Computed values

PdCuAl2 intermetallic (space group Fm-3m), (110) facet, 8.5 Å thick layer; hybrid DFT (HSE06); calculated band gap 0.00 eV
indium gallium antimonide (In2GaSb3) (space group C2/m), (110) facet, 8.6 Å thick layer; DFT (PBEsol); calculated band gap 0.00 eV
potassium silver arsenide (K3Ag3As2) (space group R-3m); hybrid DFT (HSE06); calculated band gap 1.90 eV
BaNiSn2 intermetallic (space group R-3m); hybrid DFT (HSE06); calculated band gap 0.00 eV
NbMn2 intermetallic (space group P63/mmc); hybrid DFT (HSE06); calculated band gap 0.00 eV
La2CdZnSb2O2 (space group P-4m2); EV93; calculated band gap 0.55 eV
Y4N2STe2(010) (space group C2/m), 7.9 Å thick layer; HSEsol+SOC; calculated band gap 2.11 eV
ordered Ga0.125Al0.875Sb (space group Pmm2); DFT (PBEsol); calculated band gap 0.81 eV